DFT results

We ran r²SCAN+rVV10 on tetragonal AgAlTe2 in P-4m2, tetragonal and found that its net spin moment is 0.0 Bohr magnetons per atom. We ran DFT-r2SCAN on orthorhombic Li3MgGe5 in Amm2, orthorhombic and found that its net spin moment is 0.0 Bohr magnetons per atom. We ran r²SCANh on hexagonal ZnMoN2 in P63/mmc, hexagonal and found that its net spin moment is 0.0 Bohr magnetons per atom. We ran DFT-r2SCAN on trigonal Zr2O in P-31m, trigonal and found that its net spin moment is 0.0 Bohr magnetons per atom. We ran DFT-r2SCAN on cubic BaPbO3 and found that its net spin moment is 0.0 Bohr magnetons per atom. We ran r²SCANh on monoclinic K2AgAuS2 in P21/c, monoclinic and found that its net spin moment is 0.0 Bohr magnetons per atom. When tetragonal Nb6Bi in P4/nmm, tetragonal is calculated with DFT-r2SCAN, the net spin moment is 0.0 Bohr magnetons per atom. When tetragonal RhIrTeO6 in P42nm, tetragonal is calculated with DFT-HSE06, the net spin moment is 0.0 Bohr magnetons per atom. We ran r²SCAN+rVV10 on orthorhombic BeSiS3 in C222, orthorhombic and found that its net spin moment is 0.0 Bohr magnetons per atom. When CaY3Si8 in P6/mmm is calculated with DFT-PBEsol, the net spin moment is 0.0 Bohr magnetons per atom. When cubic Y2NiRh in Fm-3m, cubic is calculated with DFT-PBEsol, the net spin moment is 0.0 Bohr magnetons per atom. We ran r²SCAN+rVV10 on tetragonal CdZnGe2As4 in I-4, tetragonal and found that its net spin moment is 0.0 Bohr magnetons per atom.